When an O vacancy with added 2 H near the interface of monoclinic HfO2(001) on amorphous SiO2 (2.5 Å into the monoclinic HfO2 from interface 1) is calculated with HSE06 (remark: one site in one model; this method missed its lab check), the isotropic Hf-177 hyperfine coupling of the atom with the most spin (charge state +1) is -4.5 MHz.
We ran HSE06 on O vacancy near the amorphous La₂O₃/amorphous HfO₂ interface (3.2 Å into the amorphous HfO2 from interface 2, at a site bonded to 3 Hf) (remark: one site in one model; this method missed its lab check) and found that its isotropic Hf-177 hyperfine coupling of the atom with the most spin (charge state +1) is 154.0 MHz.
We ran HSE06 on an O vacancy near the interface of HfO2/SiO2 on Si(001) (model 2) (4.6 Å into the amorphous HfO2 from interface 3, the second interface of SiO2 with HfO2, at a site bonded to 3 Hf) (remark: one site in one model; this method missed its lab check) and found that its isotropic Hf-177 hyperfine coupling of the atom with the most spin (charge state +1) is 611.4 MHz.
We ran HSE06 on oxygen vacancy (V_O) in the vicinity of the HfO₂/GaAs(110) interface (5.4 Å into the amorphous HfO2 from interface 1, the upper (110) face of GaAs against HfO2, at a site bonded to 3 Hf) (remark: one site in one model; this method missed its lab check) and found that its isotropic Hf-177 hyperfine coupling of the atom with the most spin (charge state +1) is 98.5 MHz.